Calculated properties

| Crystal | Space group | Functional | Result |
|---|---|---|---|
| Sc$_2$Mo$_4$Zn$_3$C$_3$ | C2/c | DFT (r2SCAN) | Sc 3d orbital occupancy per atom 1.9; occupied Sc 3d band centre relative to E$_F$ -2.46 eV; Mo 4d orbital occupancy per atom 5.3; occupied Mo 4d band centre relative to E$_F$ -3.24 eV; Zn 3d orbital occupancy per atom 9.9; occupied Zn 3d band centre relative to E$_F$ -7.27 eV |
| RbAuI$_2$Br$_6$ | P$\bar{1}$ | r2SCAN+rVV10 | Rb 4p orbital occupancy per atom 6.0; band center ε_4p − E$_{VBM}$ of occupied Rb states -9.63 eV; Au 5d orbital occupancy per atom 9.2; band center ε_5d − E$_{VBM}$ of occupied Au states -4.14 eV; I 5p orbital occupancy per atom 4.9; band center ε_5p − E$_{VBM}$ of occupied I states -1.62 eV |
| Pd7AuTe2 | I4/mmm | DFT (r2SCAN) | Te 5p orbital occupancy per atom 4.0; occupied Te 5p band centre relative to E$_F$ -4.96 eV |
| Na$_4$Ni(P$_2$O$_7$)F$_2$ | Imma | r2SCAN+U | Ni 3d orbital occupancy per atom 8.2; band center ε_3d − E$_{VBM}$ of occupied Ni states -1.92 eV; P 3p orbital occupancy per atom 1.1; band center ε_3p − E$_{VBM}$ of occupied P states -5.20 eV; O 2p orbital occupancy per atom 5.1; band center ε_2p − E$_{VBM}$ of occupied O states -2.93 eV |
| Ca$_4$Pd$_2$AgAu | R$\bar{3}$m | DFT (r2SCAN) | Pd 4d orbital occupancy per atom 9.7; occupied Pd 4d band centre relative to E$_F$ -2.76 eV; Ag 4d orbital occupancy per atom 9.9; occupied Ag 4d band centre relative to E$_F$ -5.24 eV; Au 5d orbital occupancy per atom 9.8; occupied Au 5d band centre relative to E$_F$ -4.95 eV |
| K$_2$Cu$_3$CdF$_{12}$ | R$\bar{3}$m | DFT (r2SCAN) | K 3p orbital occupancy per atom 6.0; occupied K 3p band centre relative to E$_F$ -12.08 eV; Cu 3d orbital occupancy per atom 8.8; occupied Cu 3d band centre relative to E$_F$ -3.95 eV; Cd 4d orbital occupancy per atom 9.9; occupied Cd 4d band centre relative to E$_F$ -6.76 eV |
| Na$_2$AgAsO$_4$ | Pmn2$_1$ | DFT (r2SCAN) | O 2p orbital occupancy per atom 5.1; band center ε_2p − E$_{VBM}$ of occupied O states -2.73 eV |
| Na$_2$Tl(CO$_3$)(PO$_4$) | P2$_1$/m | DFT (r2SCAN) | P 3p orbital occupancy per atom 1.1; band center ε_3p − E$_{VBM}$ of occupied P states -5.53 eV; O 2p orbital occupancy per atom 4.9; band center ε_2p − E$_{VBM}$ of occupied O states -3.21 eV |
| ThCl$_4$ (thorium chloride) | I4$_1$/amd | r2SCAN+rVV10 | Th 6d orbital occupancy per atom 2.0; Th 5f orbital occupancy per atom 0.6; band center ε_5f − E$_{VBM}$ of occupied Th states -1.47 eV; Cl 3p orbital occupancy per atom 5.3; band center ε_3p − E$_{VBM}$ of occupied Cl states -1.71 eV |
| Mg$_2$Au$_3$Zn$_5$ | Cmc2$_1$ | DFT (r2SCAN) | Au 5d orbital occupancy per atom 9.8; occupied Au 5d band centre relative to E$_F$ -5.28 eV; Zn 3d orbital occupancy per atom 10; occupied Zn 3d band centre relative to E$_F$ -7.68 eV |
| RhRuTe$_6$ | P$\bar{1}$ | r2SCAN+rVV10 | Rh 4d orbital occupancy per atom 8.3; occupied Rh 4d band centre relative to E$_F$ -3.03 eV; Ru 4d orbital occupancy per atom 7.5; occupied Ru 4d band centre relative to E$_F$ -2.41 eV; Te 5s orbital occupancy per atom 1.9; occupied Te 5s band centre relative to E$_F$ -11.61 eV |
| Ni$_2$RhIr$_2$ | P$\bar{3}$m1 | DFT (r2SCAN) | Ni 3d orbital occupancy per atom 8.7; occupied Ni 3d band centre relative to E$_F$ -2.17 eV; Rh 4d orbital occupancy per atom 8.2; occupied Rh 4d band centre relative to E$_F$ -3.29 eV; Ir 5d orbital occupancy per atom 7.9; occupied Ir 5d band centre relative to E$_F$ -3.79 eV |
| La$_8$Mg$_3$ | C2/m | DFT (r2SCAN) | La 5d orbital occupancy per atom 2.5; occupied La 5d band centre relative to E$_F$ -0.98 eV; La 4f orbital occupancy per atom 0.1; occupied La 4f band centre relative to E$_F$ -0.62 eV |
| VWSe$_2$S$_2$ | P$\bar{6}$m2 | r2SCAN+rVV10 | V 3d orbital occupancy per atom 3.9; band center ε_3d − E$_{VBM}$ of occupied V states -2.35 eV; W 5d orbital occupancy per atom 4.9; band center ε_5d − E$_{VBM}$ of occupied W states -3.88 eV; Se 4p orbital occupancy per atom 4.3; band center ε_4p − E$_{VBM}$ of occupied Se states -3.25 eV |
| VF$_3$ (vanadium trifluoride) | C2/c | r2SCAN+U | V 3d orbital occupancy per atom 2.9; band center ε_3d − E$_{VBM}$ of occupied V states -2.63 eV; F 2p orbital occupancy per atom 5.6; band center ε_2p − E$_{VBM}$ of occupied F states -5.16 eV |
| TlAgHfS$_3$ | P2$_1$/m | DFT (r2SCAN) | S 3p orbital occupancy per atom 4.7; band center ε_3p − E$_{VBM}$ of occupied S states -2.71 eV |
| La12InSn3 | P4/mmm | DFT (r2SCAN) | La 5d orbital occupancy per atom 2.3; occupied La 5d band centre relative to E$_F$ -1.18 eV; La 4f orbital occupancy per atom 0.1; occupied La 4f band centre relative to E$_F$ -0.86 eV; In 5s orbital occupancy per atom 1.2; occupied In 5s band centre relative to E$_F$ -5.19 eV |
| LaFeNiAs$_2$ | I$\bar{4}$m2 | DFT (r2SCAN) | La 5d orbital occupancy per atom 2.2; La 4f orbital occupancy per atom 0.2; occupied La 4f band centre relative to E$_F$ -1.81 eV; Fe 3d orbital occupancy per atom 6.7; occupied Fe 3d band centre relative to E$_F$ -2.82 eV; Ni 3d orbital occupancy per atom 8.9 |
| CaEuRh2Sn4 | Amm2 | DFT (r2SCAN) | Eu 5d orbital occupancy per atom 1.9; occupied Eu 5d band centre relative to E$_F$ -3.18 eV; Eu 4f orbital occupancy per atom 6.8; occupied Eu 4f band centre relative to E$_F$ -0.32 eV; Rh 4d orbital occupancy per atom 8.5; occupied Rh 4d band centre relative to E$_F$ -2.46 eV |
| Sn$_3$B$_3$O$_7$F | Pna2$_1$ | DFT (r2SCAN) | O 2p orbital occupancy per atom 4.9; band center ε_2p − E$_{VBM}$ of occupied O states -4.27 eV; F 2p orbital occupancy per atom 5.6; band center ε_2p − E$_{VBM}$ of occupied F states -4.27 eV |
| Ti$_3$Nb$_3$Sb$_2$ | Pmm2 | DFT (r2SCAN) | Sb 5p orbital occupancy per atom 3.6; occupied Sb 5p band centre relative to E$_F$ -4.13 eV |
| MnRh$_2$Pt$_3$ | C2/c | DFT (r2SCAN) | Mn 3d orbital occupancy per atom 5.5; occupied Mn 3d band centre relative to E$_F$ -2.95 eV; Rh 4d orbital occupancy per atom 8.2; occupied Rh 4d band centre relative to E$_F$ -2.72 eV; Pt 5d orbital occupancy per atom 8.9; occupied Pt 5d band centre relative to E$_F$ -3.64 eV |
| Sr$_2$MgZn$_2$Sn$_2$(PO$_4$)$_4$ | P1 | DFT (r2SCAN) | Zn 3d orbital occupancy per atom 10; band center ε_3d − E$_{VBM}$ of occupied Zn states -5.88 eV; Sn 5s orbital occupancy per atom 1.7; band center ε_5s − E$_{VBM}$ of occupied Sn states -4.76 eV; Sn 5p orbital occupancy per atom 1.2; band center ε_5p − E$_{VBM}$ of occupied Sn states -4.17 eV |
| NaN3 | R-3m | DFT (r2SCAN) | N 2p orbital occupancy per atom 3.3; band center ε_2p − E$_{VBM}$ of occupied N states -4.26 eV |
| Ti$_5$B$_2$Bi | I4/mcm | DFT (r2SCAN) | Bi 6p orbital occupancy per atom 3.8; occupied Bi 6p band centre relative to E$_F$ -3.62 eV |
| FePd$_{13}$ | C2/m | DFT (r2SCAN) | Fe 3d orbital occupancy per atom 6.3; occupied Fe 3d band centre relative to E$_F$ -4.08 eV; Pd 4d orbital occupancy per atom 9.3; occupied Pd 4d band centre relative to E$_F$ -2.53 eV |
| BaMg$_4$Sn$_2$ | P4$_2$/mnm | DFT (r2SCAN) | Ba 5p orbital occupancy per atom 6.0; occupied Ba 5p band centre relative to E$_F$ -13.86 eV; Sn 5s orbital occupancy per atom 1.7; occupied Sn 5s band centre relative to E$_F$ -7.40 eV; Sn 5p orbital occupancy per atom 4.4; occupied Sn 5p band centre relative to E$_F$ -2.12 eV |
| Tl$_4$Pd$_3$Cl$_{10}$ | I$\bar{4}$2d | r2SCAN+rVV10 | Tl 6s orbital occupancy per atom 1.9; band center ε_6s − E$_{VBM}$ of occupied Tl states -3.35 eV; Tl 6p orbital occupancy per atom 0.8; Pd 4d orbital occupancy per atom 8.8; band center ε_4d − E$_{VBM}$ of occupied Pd states -1.86 eV; Cl 3p orbital occupancy per atom 5.4 |
| Zr$_2$MnGe$_2$ | C2/m | DFT (r2SCAN) | Zr 4d orbital occupancy per atom 3.1; occupied Zr 4d band centre relative to E$_F$ -2.05 eV; Mn 3d orbital occupancy per atom 5.7; occupied Mn 3d band centre relative to E$_F$ -2.70 eV; Ge 4s orbital occupancy per atom 1.3; occupied Ge 4s band centre relative to E$_F$ -9.41 eV |
| Sr$_2$Pd$_4$Bi$_3$ | Cmce | DFT (r2SCAN) | Pd 4d orbital occupancy per atom 9.5; occupied Pd 4d band centre relative to E$_F$ -2.90 eV; Bi 6s orbital occupancy per atom 1.8; occupied Bi 6s band centre relative to E$_F$ -11.24 eV; Bi 6p orbital occupancy per atom 3.6; occupied Bi 6p band centre relative to E$_F$ -3.16 eV |
| Mn2AsP | Pmma | DFT (r2SCAN) | P 3p orbital occupancy per atom 4.0; occupied P 3p band centre relative to E$_F$ -3.80 eV |
| Ba$_3$MoO$_6$ | R$\bar{3}$ | DFT (r2SCAN) | Ba 5p orbital occupancy per atom 5.9; band center ε_5p − E$_{VBM}$ of occupied Ba states -10.60 eV; Mo 4d orbital occupancy per atom 3.4; band center ε_4d − E$_{VBM}$ of occupied Mo states -3.58 eV; O 2p orbital occupancy per atom 5.1; band center ε_2p − E$_{VBM}$ of occupied O states -1.59 eV |